DFT results

Calculations on Mg2AuAl in Fmmm, orthorhombic with EAM (force field) (remark: doubtful: it relaxed to a cell whose proportions differ from the given one's by over 8%) yield a mixing enthalpy with respect to I4/mmm Mg3Al and I4/mmm Au3Al of 107.7 meV/atom.